Computed values

At the r2SCAN+rVV10//rev-vdW-DF2 level, SiH₃CH₃* → CH₃* + SiH₃* on Ru(0001) (remark: the same calculation in rev-vdW-DF2 missed its lab check; it probably has a faster way to split; only an estimate, as no saddle converged; a reactant or product has no intact minimum) shows a TS energy vs. gas-phase reactant of -2.48 eV.
At the r2SCAN+rVV10//rev-vdW-DF2 level, the reaction Al(hfac)(CH3)2* → Al(CH3)2* + hfac* on Rh(111) (hfac: hexafluoroacetylacetonate) (remark: the same calculation in rev-vdW-DF2 missed its lab check; DFT didn't follow the whole path; the slab's lower magnetic state isn't used) shows a TS energy vs. gas-phase reactant of -2.23 eV.